Calculated properties

Within MACE-MPA-0 (machine-learned potential), Sn₉Si₇ (P3m1) (-1.5% biaxial strain parallel to (0001)) is found to have an average volume per atom of 27.9 Å3/atom.
Ta₂AuNiCu₂In₂ (P-4m2) was studied in HSE12s+SOC, where its average volume per atom equals 15.9 Å3/atom.
Within OFR2, Ag3TlGa2Se6 (I-4) (remark: doubtful: it includes the strain energy of another functional's geometry) is found to have an E_form of -0.38 eV atom⁻¹.
Within r2SCAN+D3(BJ), H4GeNBr3 (R3) is found to have an average volume per atom of 20.0 Å3/atom.